Relaxed structures from a DFT study of the reaction SiHCl3* → SiHCl2* + Cl* on Ru/Si-terminated CsCl-type RuSi(110) precovered with 12.3 O per nm²

They can include metastable forms and reference structures, such as a clean host or a free molecule. Learned potentials proposed many of the starting structures, and made any amorphous part.

A slab (O12Ru32Si32), relaxed in rev-vdW-DF2 with the first 32 atoms held:
76
Lattice="10.1525 0 0 -3.3842 9.5719 0 0 0 25" pbc="T T F"
Ru 0.846 1.196 6
Si 3.384 1.196 6
Ru 5.922 1.196 6
Si 8.46 1.196 6
Si 0 3.59 6
Ru 2.538 3.59 6
Si 5.076 3.59 6
Ru 7.614 3.59 6
Ru -0.846 5.982 6
Si 1.692 5.982 6
Ru 4.23 5.982 6
Si 6.768 5.982 6
Si -1.692 8.375 6
Ru 0.846 8.375 6
Si 3.384 8.375 6
Ru 5.922 8.375 6
Si 0 0 8.072
Ru 2.538 0 8.072
Si 5.076 0 8.072
Ru 7.614 0 8.072
Ru -0.846 2.393 8.072
Si 1.692 2.393 8.072
Ru 4.23 2.393 8.072
Si 6.768 2.393 8.072
Si -1.692 4.786 8.072
Ru 0.846 4.786 8.072
Si 3.384 4.786 8.072
Ru 5.922 4.786 8.072
Ru -2.538 7.179 8.072
Si 0 7.179 8.072
Ru 2.538 7.179 8.072
Si 5.076 7.179 8.072
Ru 0.842 1.199 10.016
Ru 5.909 1.2 10.022
Ru 2.543 3.587 10.023
Ru 7.595 3.574 10.05
Ru -0.862 6.004 10.046
Ru 4.25 5.968 10.047
Ru 5.907 8.399 10.036
Si 3.37 1.225 10.135
Si -0.019 3.607 10.109
Si 1.714 6.017 10.122
Si 6.773 5.966 10.095
Si -1.678 8.365 10.1
Ru 0.88 8.418 10.052
Si 3.426 8.386 10.146
Si 8.437 1.198 10.205
Si 5.065 3.584 10.16
Ru -0.85 9.565 12.044
Ru -0.684 2.371 12.099
Ru 0.798 4.883 12.11
Ru 2.602 7.183 12.065
Ru 7.453 7.241 12.08
Ru 7.559 0.094 12.152
Ru 4.373 2.253 12.157
Ru 5.924 4.773 12.159
Si 1.678 9.372 12.443
Si 0.064 0.176 12.847
Si 4.98 7.283 12.864
O 0.987 3.099 13.037
O 7.553 5.477 13.106
O -1.063 7.838 13.09
O 6.01 2.975 13.219
O 2.466 5.445 13.168
Si 2.297 2.144 13.266
Si 7.441 2.154 13.306
Si 3.87 4.647 13.398
Si 0.232 6.87 13.442
Si -1.172 4.738 13.536
O 5.974 8.503 13.724
O 1.384 8.041 13.781
O 1.424 0.784 13.884
O 4.816 5.937 14.02
O 3.343 3.226 14.185
O 8.463 3.266 14.164
O -0.435 5.826 14.599
